DFT results

SevenNet-l3i5 (machine-learned potential) run on PdNiSi2 in Pmn21, +0.5% biaxial strain in the (100) plane finished: energy relative to the unstrained cell = 0.185 meV/atom, mean in-plane stress, positive in tension = 0.432 GPa
DFT-PBE run on orthorhombic Mg₂Cd in Cmcm, #63 finished: lattice constant a = 3.256 Å, lattice constant b = 15.98 Å, lattice constant c = 5.036 Å, density = 4.082 g/cm³, mean distance to the nearest neighbour = 3.083 Å, shortest distance from Mg to its first shell of neighbours = 3.068 Å